* amorphous InGaZnO4 cooled from the melt at 3 K/ps, O atom (bonded to 1 In, 1 Ga and 1 Zn; to 2 In and 1 Ga without the defect; 2.09 Å from the defect) at an O vacancy holding two H (charge +2; as one H on metal and a hydroxyl; the missing O was bonded to 2 In and 1 Zn; nearest metals In at 2.1 Å, Zn at 2.1 Å, In at 2.2 Å, Ga at 2.9 Å and Zn at 3.4 Å): r²SCAN (remark: such values missed their lab check; a learned potential made the glass) ¹⁷O quadrupole coupling constant (C_Q) 3.34 MHz, electric field gradient asymmetry parameter 0.64